| crystal | symmetry | method | result |
|---|---|---|---|
| hexagonal Zr$_{4}$Al$_{3}$ | P6/mmm, #191 | DFT (r2SCAN) | average volume of zirconium atoms by Bader partitioning 19.1 Å^3; average volume of aluminum atoms by Bader partitioning 20.6 Å^3 |
| tetragonal BiNi$_{9}$TeS$_{8}$ | P4/mmm, #123 | DFT (r2SCAN) | average volume of bismuth atoms by Bader partitioning 21.4 Å^3; average volume of nickel atoms by Bader partitioning 10.8 Å^3; average volume of tellurium atoms by Bader partitioning 23.9 Å^3; average volume of sulfur atoms by Bader partitioning 18.0 Å^3 |
| orthorhombic Hf$_{6}$MnCo$_{5}$ | Cmmm, #65 | DFT (r2SCAN) | average volume of hafnium atoms by Bader partitioning 14.1 Å^3; average volume of manganese atoms by Bader partitioning 17.3 Å^3; average volume of cobalt atoms by Bader partitioning 17.6 Å^3 |
| orthorhombic ZrPSe | Immm, #71 | DFT (r2SCAN) | average volume of zirconium atoms by Bader partitioning 13.0 Å^3; average volume of phosphorus atoms by Bader partitioning 21.4 Å^3; average volume of selenium atoms by Bader partitioning 23.7 Å^3 |